First-principles data

## Ba2MgF6 in P-3m1
hybrid DFT (HSE06) results
computed E_g (direct): 9.731 eV

## rubidium hydrosulfide in R3m
HSEsol results
computed E_g (direct): 4.061 eV